DFT-LDA predicts that MoWCr2N4 [#156] (P3m1 order with 4% unlike pairs) (remark: doubtful: it includes the strain energy of another functional's geometry) has an E_rel (reference: P3m1 ordering, 9% unlike pairs) of 3.749 meV/atom.